crystal	space group	functional	lattice constant a [Å]	lattice constant c [Å]
Ti3RhZn2	P4mm	DFT-r2SCAN	3.142	9.244